Simulation summary

When B1 Cl1 Ge1 N2 (space group Pca2$_1$, No. 29) is calculated with r²SCAN+rVV10, the cell volume per atom is 14.8 Å^3/atom.
We ran the learned potential PET-MAD, at its own relaxed structure and not DFT's on Ca3Al2C5 (space group P-1) and found that its V$_0$ (MLIP-relaxed structure) is 14.00 Å^3/atom, its MLIP formation energy (MLIP-relaxed structures) is -0.255 eV per atom and its formation energy with respect to competing phases, with relaxations and energies from the same ML interatomic potential is 52 meV atom⁻¹.
When B3 Pd1 (space group C2/m, No. 12) is calculated with r2SCAN, the net magnetization is 0.00 μB per atom.
When PtGaTaTe5 (space group P-3m1) is calculated with r²SCAN+rVV10, the crystal density is 8.09 g/cc, the energy relative to competing phases is 61 meV atom⁻¹, the cohesive energy per atom is 4.12 eV per atom and the N(E$_F$) is 0.27 per eV per atom.
We ran r²SCAN+U on Ru2VO6 (space group P21/c) (remark: the magnetic order is undecided) and found that its maximum on-site magnetic moment is 0.88 μB, its J$_s$ is 0.12 T, its unsigned degree of spin polarisation at E$_F$ is 5 % and its energy gain of the FM state over the most stable alternative spin configuration is -36 meV per magnetic atom.
We ran r2SCAN on a (201)-oriented K2 Sn1 Te3 surface (space group C2/m, No. 12) and found that its ionization potential (IP) is 4.34 eV.
We ran r2SCAN on N2 Zn1 Zr1 (space group P6$_3$mc, No. 186) and found that its bulk modulus K is 193 GPa.
We ran r2SCAN on CuIrO3 (space group P21) and found that its cell volume per atom is 10.3 Å^3/atom.
When Co1 Cs2 H6 K1 (space group Fm-3m, No. 225) is calculated with r2SCAN, the net magnetization is 0.00 μB per atom.
When Au1 Cu1 Se1 (space group I4$_1$/a, No. 88) is calculated with r²SCAN+rVV10, the crystal density is 5.08 g/cc, the energy relative to competing phases is 285 meV atom⁻¹ and the cohesive energy per atom is 3.39 eV per atom.
We ran r2SCAN on Ge1 In1 O6 Ru1 (space group P-31c, No. 163) and found that its magnitude of the spin-spiral wave vector q is 491 ° per nm, its real-space periodicity of the spiral magnetic order is 7 Å and its angular deviation δθ from collinearity for the nearest twisted spin pair in the magnetic spiral is 60 degrees.
When 4H-BaMnO3 (space group P63/mmc) is calculated with r²SCAN+U, the rigidity modulus is 83 GPa and the elastic modulus (E) is 206 GPa.
We ran r²SCAN+rVV10 on a (02-1)-oriented Ag1 Au1 Br4 F24 Nb4 surface (space group P-1, No. 2) and found that its surface energy per unit area is 0.16 J m⁻².
When Cu1 O3 Zr1 (space group Pnma, No. 62) is calculated with r2SCAN, the calculated band-gap energy is 0.98 eV.
When As1 C1 Cr2 (space group P6$_3$/mmc, No. 194) is calculated with r2SCAN, the net magnetization is 0.00 μB per atom.
When omega-phase Ti is calculated with r2SCAN, the crystal density is 4.64 g/cc, the cohesive energy per atom is 4.69 eV per atom and the N(E$_F$) is 0.717 per eV per atom. As measured, Ti (P63/mmc) has a density of 4540 kg/m³ (at STP) and a cohesive energy of 4.87 eV per atom (heat of atomization).
When Au4 Cu2 La1 (space group P2$_1$/c, No. 14) is calculated with r2SCAN, the enthalpy of formation is -0.46 eV per atom.
We ran r2SCAN on Al5 Mn1 Nb2 (space group P4/nmm, No. 129) (no spin) and found that its enthalpy of formation is -0.25 eV per atom.
We ran r²SCAN+rVV10 on the (11-1) surface of LiGaBr4 (space group P21/c) and found that its surface energy per unit area is 0.17 J m⁻².
We ran r²SCAN+rVV10 on As1 C3 Sb5 (space group P-3, No. 147) and found that its net magnetization is 0.00 μB per atom.
When In1 Mg2 O4 (space group P1, No. 1) is calculated with r2SCAN, the maximum on-site magnetic moment is 0.58 μB, the J$_s$ is 0.01 T and the energy gain of the FM state over the most stable alternative spin configuration is -22 meV per magnetic atom.
We ran r2SCAN on C8 Sb2 Zr9 (space group R-3m, No. 166) and found that its cell volume per atom is 15.5 Å^3/atom.
We ran G0W0 from HSE06 on Fe2AlVO6 (space group R3) and found that its minimum direct quasiparticle gap within a single spin channel (G_0W_0, HSE06 starting point) is 2.78 eV, its CBM spin splitting ΔE$_{CBM}$ (G₀W₀/HSE06) is 0.27 eV, its QP energy gap E$_g$ from HSE06-based G0W0 is 2.67 eV and its valence band edge spin splitting (HSE06+G0W0) is 1.62 eV.
When a (011)-oriented Cr1 F1 Fe2 Ni3 O7 surface (space group Imma, No. 74) is calculated with r²SCAN+U, the surface energy per unit area is 1.61 J m⁻².
We ran r2SCAN on O6 Ru2 Ti1 (space group C2/m, No. 12) and found that its enthalpy of formation is -1.80 eV per atom.
When Ag1 Nb1 O5 Ti1 (space group P-1, No. 2) is calculated with r2SCAN, the enthalpy of formation is -2.55 eV per atom.
When TmPtScO5 (space group P3m1) is calculated with r2SCAN, the enthalpy of formation is -2.62 eV per atom.
We ran r2SCAN on B2 Co1 Mg2 (space group Pbam, No. 55) and found that its enthalpy of formation is 0.15 eV per atom.
We ran r2SCAN on Ba3 In1 N4 Sc1 (space group C2/c, No. 15) and found that its crystal density is 4.72 g/cc, its energy relative to competing phases is 106 meV atom⁻¹, its cohesive energy per atom is 4.41 eV per atom and its N(E$_F$) is 0.22 per eV per atom.
We ran r2SCAN on CaLa3Mg5 (space group R-3) and found that its crystal density is 3.49 g/cc, its energy relative to competing phases is 29 meV atom⁻¹, its cohesive energy per atom is 2.59 eV per atom and its N(E$_F$) is 0.99 per eV per atom.
When Mg1 Se3 V2 (space group P-6m2, No. 187) is calculated with r²SCAN+rVV10, the bulk modulus K is 81 GPa.
When MgSiO3 post-perovskite (space group Cmcm) is calculated with DD-r²SCANH, the calculated band-gap energy is 9.00 eV. As measured, MgSiO3 (enstatite, Pbca) has a band gap of 8.8 eV (300 K, normal-incidence specular reflectance).